KSbO3 (R-3) / derived from HSE06, and from the study of self-trapping (r2SCAN+rVV10, with the carrier's self-interaction removed) / calculated bandgap minus the depth of the self-trapped hole (STH) level: 1.95 eV
CdOHCl (P63mc) / derived from HSE06, and from the study of self-trapping (r2SCAN+rVV10, with the carrier's self-interaction removed) / calculated bandgap minus the depth of the self-trapped hole (STH) level: 1.96 eV
α-TeO2 / derived from HSE06, and from the study of self-trapping (r2SCAN, with the carrier's self-interaction removed) / calculated bandgap minus the depth of the self-trapped hole (STH) level: 3.21 eV
VMg2BiO6 (Cmcm) / derived from HSE06, and from the study of self-trapping (r2SCAN+rVV10, with the carrier's self-interaction removed) / calculated bandgap minus the depth of the self-trapped hole (STH) level: 2.70 eV
α-AlCuCl4 / derived from HSE06, and from the study of self-trapping (r2SCAN+rVV10, with the carrier's self-interaction removed) / calculated bandgap minus the depth of the self-trapped hole (STH) level: 4.05 eV
AlZn7OF15 (Pmm2) / derived from HSE06, and from the study of self-trapping (r2SCAN+rVV10, with the carrier's self-interaction removed) / calculated bandgap minus the depth of the self-trapped hole (STH) level: 1.64 eV
CdHPO3 (R-3) / derived from HSE06, and from the study of self-trapping (r2SCAN, with the carrier's self-interaction removed) / calculated bandgap minus the depth of the self-trapped hole (STH) level: 3.15 eV
TaCs3O4 (Pmmn) / derived from HSE06, and from the study of self-trapping (r2SCAN+rVV10, with the carrier's self-interaction removed) / calculated bandgap minus the depth of the self-trapped hole (STH) level: 4.00 eV
Rb17BaMg9OF35 (I4mm) / derived from HSE06, and from the study of self-trapping (r2SCAN+rVV10, with the carrier's self-interaction removed) / calculated bandgap minus the depth of the self-trapped hole (STH) level: 2.65 eV
Sr3MgGe5O14 (P321) / derived from HSE06, and from the study of self-trapping (r2SCAN, with the carrier's self-interaction removed) / calculated bandgap minus the depth of the self-trapped hole (STH) level: 2.34 eV
AlZn12Mg3OF31 (Cm) / derived from HSE06, and from the study of self-trapping (r2SCAN+rVV10, with the carrier's self-interaction removed) / calculated bandgap minus the depth of the self-trapped hole (STH) level: 1.80 eV
Na6O(SO4)2 (Fm-3m) / derived from HSE06, and from the study of self-trapping (r2SCAN, with the carrier's self-interaction removed) / calculated bandgap minus the depth of the self-trapped hole (STH) level: 2.78 eV
scheelite-type TcKO4 / derived from HSE06, and from the study of self-trapping (r2SCAN+rVV10, with the carrier's self-interaction removed) / calculated bandgap minus the depth of the self-trapped hole (STH) level: 2.80 eV
Ca6Te2O13 (P1) / derived from HSE06, and from the study of self-trapping (r2SCAN, with the carrier's self-interaction removed) / calculated bandgap minus the depth of the self-trapped hole (STH) level: 1.97 eV
NaH2S3 (P1) / derived from HSE06, and from the study of self-trapping (r2SCAN+rVV10, with the carrier's self-interaction removed) / calculated bandgap minus the depth of the self-trapped hole (STH) level: 2.04 eV
W3TeO12 (P1) / derived from HSE06, and from the study of self-trapping (r2SCAN, with the carrier's self-interaction removed) / calculated bandgap minus the depth of the self-trapped hole (STH) level: 1.82 eV